| Formula | Space group | Case | Theory | Isomer shift against NpAl2 (Np) [mm/s] |
|---|---|---|---|---|
| TlNpSn2I8 | No. 10 | recoil-free γ-ray resonance absorption by neptunium-237 | r²SCAN | 28 |